Calculated properties

Q: What does RPBE give for a single Cu adatom on Co(0001) with Mn in a quarter of its top layer (remark: the added element's arrangement is assumed)?
A: The distance to the closest Co atom at the transition state for the easiest surface hop is 2.32 Å, the adatom z coordinate at the saddle point of the easiest hop, with the clean surface's topmost atom at z = 0 is 1.69 Å, the Bader charge in the transition state (TS) of the easiest hop is -0.05 e and the magnitude of the adatom's Hirshfeld magnetic moment (spin only) at the easiest hop's transition state is 0.09 Bohr magnetons.